## splitting of an adsorbed SiC species into atomic C and atomic Si, both adsorbed on Ru(101̄5)
optB88-vdW//rev-vdW-DF2 results
remark: not checked against measurements
energy change of the surface reaction, each species adsorbed on its own: -0.91 eV

## surface step HCOOH* + I* → HCOO* + HI* on the (321) face of molybdenum
optB88-vdW//rev-vdW-DF2 results
remark: not checked against measurements
energy change of the surface reaction, each species adsorbed on its own: 0.99 eV